Calculated properties

MVS run on V4N [Pm-3m], +0.5% biaxial strain in the (110) plane finished: calculated VBM–CBM gap = 0.00 eV
mBEEF run on Ta2V2CrRh [Cm] finished: electronic DOS in a window of about ±0.4 eV centered on the Fermi energy = 0.723 states/eV per atom